Calculated properties

With HISS+SOC, we obtain for the (100) face of RuRh2Pt (I4/mmm, No. 139) (thickness t = 3.8 Å) a DOS near E_F (about ±0.2 eV) of 0.784 states/eV per atom.
Calculations on the (100) face of CaIrNiP2 (I-4m2, No. 119) (thickness t = 3.9 Å) with optB88-vdW yield a DOS near E_F (about ±0.2 eV) of 0.666 states/eV per atom.
With DFT-PBEsol, we obtain for the (110) face of Ta2NbRu (Fm-3m, No. 225) (thickness t = 6.8 Å) a DOS near E_F (about ±0.2 eV) of 1.081 states/eV per atom.
With DFT-PBEsol, we obtain for the (111) surface of L12 AgCu3 (Pm-3m) (8.6 Å film) a DOS near E_F (about ±0.2 eV) of 0.268 states/eV per atom.
With DFT-HSE06, we obtain for the (100) surface of YRh2Sn (I4/mmm) (8.9 Å film) a DOS near E_F (about ±0.2 eV) of 0.247 states/eV per atom.
Calculations on the (100) face of BaAuAl2Ge (I4mm, No. 107) (thickness t = 13.3 Å) with DFT-HSE06 yield a DOS near E_F (about ±0.2 eV) of 0.387 states/eV per atom.
With DFT-PBEsol, we obtain for a (110) film of LaYRhCu (about 10 Å thick) (remark: doubtful) a DOS near E_F (about ±0.2 eV) of 0.874 states/eV per atom.
Calculations on the (10-10) face of LuAuIn (P-62m, No. 189) (thickness t = 6.7 Å) with DFT-PBEsol (remark: doubtful) yield a DOS near E_F (about ±0.2 eV) of 0.696 states/eV per atom.
With DFT-r2SCAN, we obtain for a (100) film of Au3SbBi2 (about 14 Å thick ({11-20} on the underlying hexagonal axes), with As for the outermost Bi) a DOS near E_F (about ±0.2 eV) of 0.397 states/eV per atom.
With DFT-r2SCAN, we obtain for the (100) face of SrPd2InSn (P4/nmm, No. 129) (thickness t = 7.0 Å) a DOS near E_F (about ±0.2 eV) of 0.530 states/eV per atom.
Calculations on the (10-11) face of Pt2Sn5 (R-3m, No. 166) (thickness t = 11.7 Å) with DFT-HSE06 yield a DOS near E_F (about ±0.2 eV) of 0.344 states/eV per atom.
Calculations on the (100) face of Ni6SnTe2 (I4mm, No. 107) (thickness t = 5.6 Å) with DFT-HSE06 yield a DOS near E_F (about ±0.2 eV) of 0.405 states/eV per atom.
Calculations on ScHfCo2 (P4/mmm, No. 123) with DFT-HSE06 yield a DOS near E_F (about ±0.2 eV) of 0.309 states/eV per atom, a spin polarisation in the vicinity of the Fermi level of 53.56 % and a maximum atom-resolved spin moment of 1.464 Bohr magnetons.
With DFT-HSE06, we obtain for a (100)-oriented film of Sc4GeS3 (roughly 8 angstroms thick) (remark: doubtful) a DOS near E_F (about ±0.2 eV) of 0.262 states/eV per atom.
With DFT-r2SCAN, we obtain for the (001) face of PdAg2 (I4/mmm, No. 139) (thickness t = 11.8 Å) a DOS near E_F (about ±0.2 eV) of 0.349 states/eV per atom.
Calculations on the (110) face of Ti5Mn4Co (P4/mmm, No. 123) (thickness t = 4.2 Å) with DFT-r2SCAN (remark: doubtful) yield a DOS near E_F (about ±0.2 eV) of 0.826 states/eV per atom, a spin polarisation in the vicinity of the Fermi level of -53.52 % and a maximum atom-resolved spin moment of 3.332 Bohr magnetons.